DFT results

formula	space group	theory	result
Tl2NiBr5	I4mm	r2SCAN+U+rVV10 shifted to the HSE06 gap	n(0) 3.58; optical dielectric constant 12.8; refractive index at 589 nm 1.77; Δn(λ → ∞) 1.587; Δn(589 nm) 0.377; direct optical absorption onset E$_{onset}$ at 1 μm⁻¹ 0.49 eV
monoclinic LiMnP$_{2}$O$_{7}$	C2	r2SCAN+U	mean Bader effective charge Q$_{B}$ of Li 0.92 e; mean Bader effective charge Q$_{B}$ of Mn 1.98 e; mean Bader effective charge Q$_{B}$ of P 3.90 e; mean Bader effective charge Q$_{B}$ of O -1.53 e
Tl2TiI4Br2	C2/m, #12	r2SCAN+rVV10	energy above hull (E$_{hull}$) 7 meV/atom; E$_{coh}$ per atom 2.98 eV per atom; density ρ 6.02 g/cm³; formation energy with SOC -0.890 eV per atom
Ba8Rh2Ag	C2/m	r²SCAN	worst-axis ρ$_{0λ}$ 82.0 ×10⁻¹⁶ Ω m²; spin polarization of the current -6 %